DFT results

r2SCAN run on interstitial hydrogen in low-density amorphous InGaZnO4 (5.53 g/cm³) (remark: a learned potential made the glass; not checked against measurements) finished: standard deviation among sites of the lowest single-hop oxygen-to-oxygen proton hopping barrier, charge state +1 = 0.29 eV